Relaxed structures from a DFT study of interstitial Na at the threading edge (a-type) dislocation in AlN (P63mc)

They can include metastable forms and reference structures, such as a clean host or a free molecule. Learned potentials proposed many of the starting structures, and made any amorphous part.

The defect in the dipole's cell (Al340N340Na, charge -2, net moment 1 μB), relaxed in r2SCAN:
681
Lattice="26.4386 0 -0.0002 1.6211 26.9622 -0.0001 0 0 9.9566" pbc="T T T"
Al 20.792 19.196 0.067
Al 19.948 21.709 0.131
N 8.985 9.047 1.825
N 22.2 16.217 1.827
N 23.586 18.967 1.803
N 26.399 19.312 1.85
N 22.193 0.121 1.895
N 18.918 0.157 1.901
N 25.516 0.265 1.892
N 2.4 0.446 1.893
N 15.576 0.365 1.902
N 5.706 0.613 1.897
N 12.261 0.567 1.901
N 8.981 0.675 1.901
N 20.572 2.796 1.896
N 23.804 2.816 1.895
N 0.648 2.941 1.895
N 17.329 2.877 1.901
N 3.966 3.117 1.897
N 14.02 3.067 1.903
N 7.322 3.316 1.902
N 10.667 3.294 1.905
N 19.013 5.498 1.896
N 22.186 5.465 1.893
N 25.372 5.514 1.894
N 2.165 5.648 1.899
N 15.811 5.615 1.903
N 12.526 5.837 1.911
N 5.465 5.868 1.908
N 8.978 6.243 1.937
N 20.661 8.175 1.886
N 23.721 8.176 1.885
N 17.62 8.264 1.888
N 26.774 8.269 1.885
N 14.631 8.44 1.886
N 3.338 8.457 1.882
N 6.211 8.748 1.859
N 11.755 8.722 1.863
N 19.212 10.941 1.878
N 22.192 10.877 1.875
N 25.177 10.932 1.876
N 1.687 11.108 1.879
N 16.272 11.115 1.882
N 13.371 11.348 1.877
N 4.59 11.361 1.874
N 7.488 11.605 1.861
N 10.481 11.598 1.863
N 20.716 13.605 1.865
N 23.672 13.589 1.862
N 17.801 13.794 1.877
N 26.598 13.761 1.87
N 3.063 14.009 1.876
N 14.891 14.011 1.878
N 5.99 14.217 1.873
N 11.971 14.215 1.875
N 8.982 14.287 1.873
N 25.098 16.39 1.855
N 19.314 16.462 1.865
N 1.546 16.667 1.87
N 16.403 16.684 1.873
N 4.485 16.862 1.875
N 13.467 16.867 1.878
N 7.474 16.963 1.877
N 10.481 16.964 1.879
N 20.923 19.116 1.925
N 17.988 19.345 1.852
N 2.914 19.503 1.871
N 15.026 19.521 1.879
N 5.929 19.621 1.879
N 12.015 19.632 1.883
N 8.974 19.666 1.882
N 24.265 21.82 1.867
N 19.853 21.971 1.941
N 16.776 22.121 1.886
N 27.521 22.073 1.88
N 4.251 22.226 1.882
N 7.399 22.317 1.886
N 10.533 22.331 1.889
N 13.657 22.266 1.889
N 22.174 24.353 1.895
N 25.591 24.54 1.884
N 18.721 24.645 1.898
N 2.479 24.747 1.885
N 15.424 24.828 1.897
N 5.744 24.901 1.89
N 8.971 24.981 1.893
N 12.185 24.957 1.895
Al 22.176 17.955 2.442
Al 25.997 21.068 2.44
Al 23.935 23.605 2.448
Al 22.184 1.93 2.472
Al 18.939 1.961 2.475
Al 15.639 2.148 2.48
Al 25.467 2.056 2.473
Al 2.341 2.231 2.475
Al 5.673 2.411 2.477
Al 12.314 2.362 2.481
Al 8.992 2.482 2.479
Al 20.591 4.593 2.478
Al 23.785 4.613 2.478
Al 0.575 4.729 2.479
Al 17.39 4.673 2.481
Al 3.854 4.898 2.482
Al 14.132 4.851 2.486
Al 7.225 5.104 2.5
Al 10.788 5.075 2.509
Al 19.111 7.296 2.483
Al 22.189 7.262 2.481
Al 25.275 7.31 2.482
Al 1.907 7.436 2.485
Al 16.059 7.409 2.487
Al 4.906 7.627 2.488
Al 13.066 7.602 2.491
Al 7.725 7.928 2.496
Al 10.234 7.911 2.496
Al 20.683 9.97 2.48
Al 23.697 9.97 2.479
Al 17.692 10.064 2.483
Al 26.7 10.065 2.481
Al 14.746 10.244 2.483
Al 3.22 10.253 2.481
Al 6.12 10.518 2.479
Al 11.845 10.5 2.48
Al 8.984 10.744 2.478
Al 19.212 12.735 2.477
Al 22.187 12.664 2.473
Al 25.172 12.719 2.474
Al 1.676 12.903 2.477
Al 16.287 12.921 2.479
Al 4.586 13.147 2.479
Al 13.377 13.141 2.48
Al 10.464 13.349 2.483
Al 7.503 13.354 2.482
Al 20.698 15.389 2.466
Al 23.674 15.361 2.464
Al 17.805 15.605 2.472
Al 26.605 15.55 2.469
Al 3.067 15.803 2.475
Al 14.893 15.812 2.477
Al 6.003 15.991 2.48
Al 11.958 15.992 2.482
Al 8.981 16.057 2.482
Al 25.063 18.168 2.45
Al 19.397 18.294 2.462
Al 1.486 18.465 2.466
Al 16.478 18.49 2.469
Al 4.449 18.647 2.474
Al 7.464 18.744 2.478
Al 10.492 18.746 2.48
Al 13.504 18.656 2.479
Al 22.925 20.551 2.492
Al 18.322 21.119 2.464
Al 2.713 21.28 2.461
Al 15.196 21.307 2.472
Al 5.85 21.404 2.471
Al 12.087 21.418 2.476
Al 8.974 21.451 2.475
Al 20.327 23.615 2.471
Al 27.308 23.846 2.458
Al 17.035 23.884 2.464
Al 4.147 24.008 2.466
Al 13.781 24.048 2.473
Al 7.376 24.103 2.472
Al 10.576 24.119 2.474
Al 22.163 26.188 2.464
Al 25.503 26.333 2.463
Al 18.82 26.403 2.474
Al 2.398 26.528 2.468
Al 15.505 26.61 2.476
Al 5.705 26.69 2.471
Al 12.225 26.75 2.476
Al 8.977 26.776 2.474
N 7.694 7.837 4.347
N 10.265 7.823 4.348
N 8.982 10.713 4.334
N 20.687 15.347 4.348
N 23.682 15.338 4.344
N 22.166 17.932 4.301
N 25.078 18.141 4.323
N 19.309 18.195 4.33
N 23.058 20.653 4.316
N 26.059 21.083 4.342
N 18.935 1.99 4.389
N 22.189 1.958 4.385
N 25.474 2.089 4.382
N 15.636 2.179 4.391
N 2.344 2.264 4.384
N 5.676 2.439 4.391
N 12.304 2.394 4.395
N 8.99 2.507 4.394
N 20.593 4.607 4.383
N 23.787 4.63 4.382
N 17.391 4.69 4.387
N 0.574 4.75 4.382
N 3.85 4.922 4.387
N 14.133 4.873 4.392
N 7.234 5.134 4.396
N 10.76 5.114 4.399
N 19.115 7.291 4.376
N 22.191 7.261 4.375
N 25.273 7.309 4.374
N 1.894 7.43 4.372
N 16.071 7.398 4.376
N 4.874 7.603 4.366
N 13.095 7.576 4.37
N 17.685 10.042 4.371
N 20.682 9.954 4.369
N 23.701 9.956 4.368
N 26.707 10.049 4.368
N 3.227 10.232 4.368
N 14.737 10.218 4.371
N 6.123 10.489 4.358
N 11.838 10.469 4.361
N 22.189 12.64 4.359
N 19.198 12.704 4.363
N 25.185 12.698 4.36
N 1.695 12.879 4.364
N 16.265 12.886 4.368
N 4.602 13.123 4.365
N 13.356 13.113 4.367
N 7.509 13.332 4.356
N 10.452 13.326 4.357
N 26.626 15.524 4.353
N 17.772 15.554 4.359
N 3.084 15.78 4.364
N 14.867 15.781 4.367
N 6.013 15.974 4.364
N 8.978 16.042 4.364
N 11.941 15.971 4.366
N 1.498 18.445 4.359
N 16.435 18.456 4.362
N 4.457 18.635 4.366
N 13.482 18.64 4.37
N 7.464 18.735 4.369
N 10.483 18.737 4.371
N 18.227 21.093 4.354
N 2.732 21.284 4.364
N 15.171 21.306 4.375
N 5.854 21.408 4.373
N 12.077 21.42 4.378
N 8.971 21.454 4.376
N 20.385 23.672 4.389
N 23.968 23.653 4.372
N 17.023 23.921 4.386
N 27.319 23.878 4.372
N 4.151 24.03 4.377
N 7.376 24.12 4.38
N 10.571 24.134 4.382
N 13.772 24.068 4.384
N 22.169 26.228 4.39
N 18.823 26.434 4.39
N 25.514 26.378 4.377
N 2.405 26.565 4.378
N 15.496 26.646 4.39
N 5.709 26.719 4.383
N 8.976 26.799 4.386
N 12.219 26.776 4.388
Al 12.542 5.842 4.947
Al 5.451 5.876 4.942
Al 8.986 6.296 4.865
Al 8.985 8.989 4.947
Al 25.089 16.383 4.945
Al 23.521 18.977 4.895
Al 20.834 19.087 4.94
Al 26.37 19.301 4.942
Al 19.897 21.843 4.946
Al 24.33 21.835 4.874
Al 27.533 22.084 4.93
Al 25.582 24.574 4.949
Al 22.187 0.138 4.954
Al 18.908 0.165 4.959
Al 25.513 0.293 4.957
Al 15.587 0.371 4.967
Al 2.399 0.474 4.961
Al 5.708 0.634 4.962
Al 12.268 0.582 4.965
Al 8.986 0.689 4.963
Al 20.568 2.806 4.962
Al 23.802 2.833 4.96
Al 17.328 2.89 4.964
Al 0.645 2.965 4.961
Al 3.964 3.142 4.961
Al 14.026 3.083 4.965
Al 7.324 3.338 4.957
Al 10.671 3.315 4.958
Al 19.017 5.504 4.965
Al 22.185 5.473 4.964
Al 25.366 5.526 4.962
Al 15.823 5.622 4.962
Al 2.153 5.661 4.959
Al 20.661 8.174 4.968
Al 23.718 8.176 4.967
Al 17.624 8.258 4.97
Al 26.769 8.267 4.967
Al 3.33 8.445 4.968
Al 14.639 8.426 4.971
Al 6.215 8.713 4.96
Al 11.753 8.688 4.962
Al 19.206 10.933 4.969
Al 22.189 10.873 4.967
Al 25.178 10.927 4.967
Al 1.693 11.094 4.967
Al 16.265 11.1 4.969
Al 4.601 11.34 4.967
Al 13.362 11.328 4.968
Al 7.499 11.577 4.966
Al 10.472 11.571 4.967
Al 20.707 13.601 4.965
Al 23.669 13.589 4.964
Al 26.604 13.749 4.962
Al 17.789 13.78 4.965
Al 3.075 13.99 4.965
Al 14.881 13.994 4.967
Al 6.003 14.199 4.968
Al 11.961 14.197 4.969
Al 8.984 14.273 4.968
Al 22.178 16.242 4.967
Al 19.3 16.446 4.962
Al 1.547 16.65 4.958
Al 16.401 16.67 4.963
Al 4.491 16.847 4.966
Al 13.465 16.854 4.969
Al 7.478 16.953 4.969
Al 10.482 16.955 4.97
Al 17.998 19.322 4.966
Al 2.905 19.494 4.96
Al 15.037 19.512 4.968
Al 5.928 19.616 4.967
Al 12.022 19.626 4.971
Al 8.977 19.662 4.97
Al 16.8 22.117 4.968
Al 4.253 22.235 4.958
Al 7.403 22.323 4.965
Al 10.542 22.334 4.968
Al 13.674 22.265 4.969
Al 22.149 24.362 4.952
Al 18.751 24.611 4.975
Al 2.475 24.774 4.956
Al 15.441 24.836 4.965
Al 5.745 24.92 4.962
Al 8.977 24.994 4.965
Al 12.195 24.967 4.966
N 23.62 18.895 6.749
N 19.728 22.046 6.749
N 6.211 8.749 6.837
N 11.755 8.722 6.841
N 8.985 9.047 6.803
N 7.488 11.605 6.84
N 10.481 11.598 6.841
N 20.716 13.605 6.843
N 23.672 13.589 6.842
N 26.602 13.752 6.847
N 22.201 16.233 6.83
N 19.291 16.433 6.842
N 25.111 16.363 6.822
N 1.547 16.667 6.849
N 20.837 18.989 6.751
N 17.966 19.346 6.847
N 26.409 19.324 6.842
N 2.925 19.507 6.849
N 24.517 21.895 6.775
N 27.614 22.106 6.831
N 22.196 0.122 6.874
N 18.919 0.154 6.879
N 25.523 0.275 6.869
N 15.572 0.373 6.88
N 2.405 0.452 6.87
N 5.707 0.616 6.875
N 12.259 0.57 6.879
N 8.981 0.676 6.879
N 20.572 2.797 6.874
N 23.805 2.817 6.873
N 0.651 2.944 6.873
N 17.329 2.877 6.879
N 3.968 3.119 6.875
N 14.019 3.069 6.881
N 7.322 3.317 6.88
N 10.667 3.295 6.883
N 19.013 5.498 6.874
N 22.186 5.465 6.871
N 25.372 5.514 6.873
N 2.166 5.649 6.877
N 15.811 5.615 6.881
N 12.525 5.838 6.889
N 5.466 5.869 6.886
N 8.978 6.243 6.915
N 20.661 8.174 6.864
N 23.721 8.175 6.863
N 17.62 8.263 6.866
N 26.774 8.269 6.864
N 14.63 8.439 6.864
N 3.338 8.457 6.86
N 19.212 10.94 6.857
N 22.192 10.876 6.854
N 25.177 10.931 6.854
N 1.688 11.105 6.856
N 16.27 11.111 6.859
N 13.37 11.347 6.855
N 4.59 11.36 6.853
N 17.794 13.784 6.853
N 3.063 14.008 6.854
N 14.889 14.009 6.857
N 5.99 14.217 6.851
N 11.969 14.214 6.853
N 8.981 14.287 6.851
N 16.396 16.681 6.852
N 4.486 16.862 6.853
N 13.463 16.867 6.856
N 7.474 16.962 6.856
N 10.48 16.964 6.857
N 15.015 19.523 6.855
N 5.934 19.622 6.857
N 12.011 19.633 6.86
N 8.974 19.666 6.86
N 16.74 22.134 6.856
N 4.278 22.234 6.856
N 7.407 22.319 6.863
N 10.533 22.332 6.866
N 13.648 22.268 6.865
N 22.191 24.335 6.88
N 25.618 24.567 6.864
N 18.696 24.671 6.882
N 2.495 24.763 6.862
N 15.416 24.835 6.872
N 5.75 24.906 6.867
N 8.972 24.983 6.871
N 12.182 24.959 6.873
Al 20.694 15.389 7.445
Al 23.674 15.362 7.446
Al 26.615 15.534 7.448
Al 22.147 17.999 7.43
Al 25.103 18.112 7.433
Al 19.359 18.253 7.445
Al 1.504 18.463 7.446
Al 18.265 21.142 7.429
Al 26.187 21.115 7.436
Al 2.763 21.288 7.442
Al 5.864 21.406 7.45
Al 20.269 23.64 7.438
Al 23.992 23.622 7.427
Al 17.014 23.894 7.446
Al 27.336 23.867 7.433
Al 4.157 24.014 7.443
Al 7.379 24.105 7.45
Al 22.168 26.182 7.443
Al 25.513 26.349 7.443
Al 2.405 26.539 7.447
Al 5.708 26.694 7.449
Al 22.183 1.93 7.451
Al 18.94 1.96 7.454
Al 25.47 2.062 7.452
Al 2.343 2.235 7.454
Al 15.637 2.153 7.459
Al 5.675 2.412 7.455
Al 12.313 2.364 7.459
Al 8.992 2.483 7.457
Al 20.591 4.593 7.457
Al 23.784 4.614 7.456
Al 0.576 4.731 7.458
Al 17.39 4.673 7.46
Al 3.855 4.9 7.461
Al 14.131 4.852 7.465
Al 7.225 5.104 7.479
Al 10.787 5.075 7.487
Al 19.111 7.296 7.462
Al 22.189 7.262 7.46
Al 25.275 7.31 7.46
Al 1.907 7.437 7.464
Al 16.059 7.409 7.466
Al 4.907 7.627 7.466
Al 13.065 7.602 7.469
Al 7.725 7.928 7.474
Al 10.234 7.911 7.474
Al 20.683 9.97 7.459
Al 23.697 9.969 7.458
Al 17.692 10.063 7.461
Al 26.7 10.064 7.459
Al 14.745 10.242 7.461
Al 3.221 10.251 7.46
Al 6.12 10.518 7.457
Al 11.845 10.5 7.458
Al 8.984 10.744 7.456
Al 19.211 12.734 7.455
Al 22.186 12.664 7.452
Al 25.172 12.718 7.453
Al 1.679 12.898 7.455
Al 16.283 12.915 7.458
Al 4.587 13.147 7.457
Al 13.375 13.14 7.458
Al 10.463 13.349 7.461
Al 7.503 13.353 7.461
Al 17.79 15.588 7.455
Al 3.07 15.802 7.453
Al 14.887 15.81 7.457
Al 6.004 15.99 7.459
Al 11.955 15.991 7.461
Al 8.981 16.057 7.461
Al 16.457 18.487 7.453
Al 4.457 18.646 7.453
Al 7.466 18.743 7.457
Al 10.491 18.746 7.459
Al 13.497 18.655 7.458
Al 23.629 20.508 7.477
Al 15.177 21.308 7.454
Al 12.083 21.418 7.455
Al 8.976 21.451 7.454
Al 13.776 24.049 7.451
Al 10.575 24.12 7.452
Al 18.813 26.42 7.462
Al 15.501 26.615 7.454
Al 8.977 26.777 7.452
Al 12.224 26.751 7.454
Na 21.184 20.908 7.837
N 23.244 20.64 9.183
N 4.874 7.603 9.344
N 13.095 7.575 9.348
N 7.693 7.838 9.325
N 10.265 7.823 9.327
N 17.685 10.042 9.349
N 20.682 9.955 9.347
N 23.701 9.957 9.346
N 26.706 10.051 9.347
N 3.227 10.232 9.347
N 6.124 10.489 9.336
N 11.838 10.469 9.339
N 8.982 10.713 9.313
N 22.189 12.642 9.337
N 19.199 12.705 9.341
N 25.183 12.702 9.339
N 1.695 12.879 9.343
N 16.265 12.885 9.347
N 4.602 13.123 9.343
N 13.356 13.112 9.346
N 7.509 13.332 9.335
N 10.452 13.326 9.336
N 20.684 15.35 9.323
N 23.678 15.35 9.322
N 17.769 15.55 9.342
N 26.625 15.523 9.334
N 3.085 15.779 9.342
N 14.866 15.781 9.346
N 6.013 15.974 9.342
N 8.978 16.042 9.343
N 11.94 15.971 9.344
N 22.125 17.993 9.3
N 25.077 18.133 9.304
N 19.313 18.192 9.332
N 1.503 18.442 9.333
N 16.427 18.456 9.34
N 4.458 18.634 9.344
N 13.479 18.64 9.349
N 7.464 18.735 9.348
N 10.482 18.737 9.35
N 18.203 21.12 9.331
N 26.103 21.099 9.341
N 2.743 21.288 9.349
N 23.983 23.646 9.348
N 18.935 1.988 9.367
N 22.188 1.956 9.363
N 25.474 2.09 9.361
N 15.636 2.177 9.37
N 2.344 2.265 9.363
N 5.677 2.44 9.369
N 12.304 2.395 9.374
N 8.99 2.508 9.372
N 20.593 4.607 9.362
N 23.787 4.63 9.36
N 17.392 4.689 9.365
N 0.574 4.75 9.361
N 3.85 4.922 9.366
N 14.133 4.872 9.371
N 7.234 5.134 9.375
N 10.76 5.114 9.378
N 19.116 7.291 9.354
N 22.191 7.261 9.353
N 25.273 7.309 9.352
N 1.893 7.43 9.35
N 16.072 7.398 9.354
N 14.737 10.217 9.35
N 15.158 21.308 9.357
N 5.857 21.409 9.353
N 12.073 21.42 9.357
N 8.97 21.454 9.355
N 20.38 23.623 9.362
N 17.012 23.926 9.364
N 27.329 23.878 9.35
N 4.155 24.031 9.356
N 7.376 24.121 9.359
N 10.57 24.134 9.361
N 13.769 24.07 9.363
N 22.167 26.223 9.365
N 18.824 26.426 9.374
N 25.516 26.38 9.358
N 2.406 26.568 9.358
N 15.494 26.648 9.369
N 5.71 26.72 9.362
N 8.976 26.8 9.365
N 12.218 26.777 9.367
Al 8.986 6.296 9.843
Al 22.185 0.135 9.933
Al 18.908 0.162 9.938
Al 25.514 0.294 9.937
Al 15.589 0.366 9.947
Al 2.4 0.475 9.94
Al 5.708 0.634 9.941
Al 12.268 0.582 9.944
Al 8.986 0.689 9.942
Al 20.568 2.805 9.941
Al 23.802 2.832 9.939
Al 17.328 2.889 9.942
Al 0.646 2.966 9.94
Al 3.964 3.142 9.94
Al 14.027 3.081 9.943
Al 7.324 3.338 9.935
Al 10.671 3.316 9.937
Al 19.017 5.504 9.943
Al 22.185 5.473 9.942
Al 25.366 5.526 9.94
Al 15.823 5.621 9.94
Al 2.153 5.661 9.937
Al 12.542 5.841 9.925
Al 5.451 5.876 9.921
Al 20.661 8.174 9.946
Al 23.718 8.177 9.945
Al 17.624 8.258 9.948
Al 26.768 8.267 9.945
Al 3.33 8.445 9.947
Al 14.639 8.425 9.949
Al 6.215 8.713 9.938
Al 11.753 8.688 9.941
Al 8.985 8.989 9.926
Al 19.207 10.934 9.947
Al 22.189 10.875 9.946
Al 25.177 10.929 9.945
Al 1.693 11.094 9.946
Al 16.265 11.099 9.948
Al 4.601 11.34 9.945
Al 13.362 11.328 9.947
Al 7.499 11.577 9.945
Al 10.472 11.571 9.945
Al 20.708 13.606 9.943
Al 23.665 13.597 9.941
Al 26.604 13.748 9.943
Al 17.788 13.778 9.946
Al 3.075 13.99 9.943
Al 14.882 13.995 9.946
Al 6.003 14.199 9.946
Al 11.961 14.197 9.948
Al 8.984 14.273 9.947
Al 22.168 16.271 9.92
Al 19.298 16.449 9.939
Al 25.089 16.382 9.936
Al 1.548 16.649 9.938
Al 16.402 16.672 9.942
Al 4.491 16.846 9.945
Al 13.465 16.854 9.948
Al 7.478 16.953 9.948
Al 10.482 16.955 9.949
Al 23.524 18.979 9.905
Al 17.995 19.337 9.922
Al 26.375 19.297 9.924
Al 2.906 19.493 9.942
Al 15.034 19.514 9.948
Al 5.929 19.616 9.946
Al 12.02 19.627 9.95
Al 8.976 19.662 9.949
Al 24.352 21.85 9.925
Al 27.552 22.092 9.945
Al 4.259 22.237 9.943
Al 7.404 22.323 9.945
Al 10.54 22.335 9.947
Al 13.668 22.267 9.949
Al 22.134 24.353 9.92
Al 18.761 24.585 9.949
Al 25.587 24.575 9.926
Al 2.478 24.777 9.937
Al 15.439 24.838 9.946
Al 5.746 24.921 9.941
Al 8.976 24.994 9.944
Al 12.194 24.968 9.945
Al 16.792 22.122 9.95
